DFT results

According to GGA-PBEsol, tetragonal Zr₂N in I4₁/amd (biaxial ε∥ = +3%, (001) plane) has a density of states within about 0.2 eV of the Fermi energy of 0.504 states/eV per atom, a total energy per atom referenced to zero strain of 30.70 meV/atom and an average in-plane stress (tensile positive) of 9.437 GPa.
According to r²SCAN, orthorhombic NbPt₂ in Immm (uniaxial strain ε = +1% along [010]) has a calculated Eg of 0.00 eV.
According to GGA-PBEsol, tetragonal InAl₂N₃ in I4̄m2 (remark: without LO-TO splitting) has a highest phonon wavenumber at q = 0 (without LO–TO splitting) of 716 cm-1.
At the r²SCAN+D3(BJ) level, O1-NiO2 in P-3m1 (-0.75% uniaxial strain along [1-100]) shows a total energy per atom referenced to zero strain of 0.652 meV/atom and a uniaxial tensile stress (negative in compression) of -2.667 GPa.
According to r²SCAN, cubic HfAuCuIn in F4̄3m has a bulk resistivity at room temperature of 21.9 μΩ cm.
At the r²SCAN level, rhombohedral InAl₄N₂As₃ in R3m (cell parameters taken from InAl₄N₂P₃) shows a frequency of the lowest Γ-point optical mode (negative values denote imaginary frequencies) of 40.11 cm-1.
According to r²SCAN, tetragonal HfMo₂VC₄ in P4/mmm has a mass per unit volume of 9.264 g/cm³, a ⟨dNN⟩ of 2.190 Å, a unit-cell parameter a of 4.382 Å, a unit-cell parameter c of 4.381 Å and a mean bond length between the Mo site and its 6 nearest neighbours of 2.191 Å.
At the HSE level, tetragonal NbNi₂Al₃ in P4/mmm shows a density of states within about 0.4 eV of the Fermi energy of 0.296 states/eV per atom.
According to optPBE-vdW, monoclinic Y₂Cu₃Ga in Cm has a density of states within about 0.2 eV of the Fermi energy of 0.661 states/eV per atom.
According to DFT-LDA, Ca3NSb in P63/mmc has a calculated Eg of 0.48 eV.
At the GFN1-xTB (tight binding) level, monoclinic ordered Si₀.₆₂₅Ge₀.₃₇₅ in Cm shows an atomic volume of 22.9 Å3/atom.
According to SCAN, CaTi2Ga4 in I4/mmm (remark: doubtful: it includes the strain energy of another functional's geometry) has a formation energy per atom of -0.52 eV per atom.